First-principles data

## Cs2 F5 Mg1 Rb1 (space group #71)
r²SCAN results
energy above hull: 35 meV/atom
cohesive energy: 4.12 eV/atom
density: 4.44 g/cm³

## YbPd2Al3 (space group P6/mmm)
r²SCAN results
energy of formation: -0.84 eV/atom

## Ho1 S2 Tl1 (space group #166)
r²SCAN+rVV10 results
electron mass (in the ab plane): 1.2 m_e
electron mass (along c): 0.70 m_e

## Ba1 Pd1 Te1 (space group #109)
r²SCAN+rVV10 results
energy above hull: 60 meV/atom
cohesive energy: 4.41 eV/atom
density: 7.08 g/cm³
formation energy with spin-orbit coupling: -1.340 eV/atom

## Li2MnCl6 (space group P21/c)
r²SCAN+U results
volume: 21.7 Å³/atom

## SrAu11Sn (space group C2/m)
r²SCAN results
absorption of a small sphere in water (400 to 700 nm): 25 μm²/μm³
absorption of a small sphere in water (700 to 1350 nm): 3.4 μm²/μm³

## Cs1 Cu1 P2 Rb4 (space group #194)
r²SCAN+rVV10 results
distance to the next valence band: 0.00 eV

## Fe2 Sb3 Te1 (space group #6)
r²SCAN results
elastic constant (C46): -1.0 GPa